When TiNbMn4 (F-43m) is calculated with SevenNet-0 (machine-learned potential) (remark: without LO-TO splitting), the ω_max(Γ) is 276 cm^-1.
We ran DFT (r2SCAN) on CsHg2InSe4 (I222, orthorhombic) and found that its m_e* is 0.30 m0.
When α-germanium(II) telluride (R3m, rhombohedral) is calculated with DFT (PBEsol) (remark: without LO-TO splitting), the ω_max(Γ) is 120 cm^-1. In the lab, it shows a highest zone-centre phonon of 122 cm⁻¹ (rhombohedral, A1 mode, Raman).
When BaMgAsH (P3m1) is calculated with PET-OMat-S (machine-learned potential), the G_Hill is 24.58 GPa, the aggregate Young's modulus Y (VRH) is 59.92 GPa, the C11 is 88.19 GPa, the C12 is 35.89 GPa, the C13 is 19.34 GPa and the C33 is 35.37 GPa.
When Ca3MgO4 (Cmmm) (+1.6% uniaxial strain along [001], other dimensions held) is calculated with DD-RSH-CAM, the computed band-gap energy is 7.20 eV.
We ran LDA (VWN) on Rh3NiGa2 (P-3m1, trigonal) and found that its computed band-gap energy is 0.00 eV.
We ran DFT (LDA) on ScBr3 (scandium(III) bromide) (Pm-3m, cubic) and found that its computed band-gap energy is 1.81 eV. Measurements on ScBr3 (R-3) find an optical gap of 3.5 eV (p to d band edge, approximate, optical absorption).
When Rb2CP2 (C2/m) is calculated with DFT (r2SCAN), the density is 2.470 g/cm3, the nearest-neighbor distance averaged over all atoms is 2.251 Å, the cell length a is 7.132 Å, the cell parameter along the b axis is 7.016 Å, the length of lattice vector c is 6.882 Å and the angle between the a and c axes of the conventional cell is 107.0 degrees.
We ran DFT (r2SCAN) on MgZn4S3Te2 (Imm2) and found that its volume is 23.7 Å³/atom.
We ran PET-OMAD-S (machine-learned potential) on Hf2ZnCu (P4/mmm, tetragonal) and found that its G_Hill is 35.88 GPa, its aggregate Young's modulus Y (VRH) is 98.02 GPa, its C11 is 143.5 GPa, its C12 is 110.4 GPa, its C13 is 113.3 GPa and its C33 is 137.1 GPa.
When Be2Cu (Fd-3m, cubic) is calculated with DFT (PBEsol), the electron-phonon mass enhancement parameter λ is 0.172 and the average distance an electron travels between collisions at 300 K is 28.04 nm.
When MgZnSb2O7 (C2, monoclinic) is calculated with r2SCAN+D3(BJ)-ATM (remark: doubtful), the reciprocal of the direction-averaged inverse hole effective mass is 3.516 m0.